Calculated properties

| crystal | system | method | remark | result |
|---|---|---|---|---|
| H/Si(111) at a coverage of one H on every top-layer Si atom | etch step (*Si)SiH3 + HF(g) + H2O(g) → *SiH + H2O(g) + SiH3F(g) (HF breaking the last Si-Si back bond, with H2O as the proton's relay), A$_{cell}$ = 1.15 nm² | r²SCAN+rVV10 | - | length of the newly formed Si–H bond in the product 1.50 Å |
| F-terminated Si$_{0.5}$Ge$_{0.5}$(100)-(2×1) surface with one F per dimer atom | etch step H(g) → H (on the site's own Si), with the surface's Ge-Si parted (the first reaction of H• near the Si-Ge dimer bond of (*Ge)2(*GeF)SiF), initial Si site coordination: 1 F at 1.59 Å + 3 Ge at 2.38/2.39/2.46 Å, A$_{cell}$ = 1.22 nm² | r²SCAN+rVV10 | its electronic state is in doubt; one random arrangement of the alloy | length of the newly formed Si-H bond in the product 1.49 Å |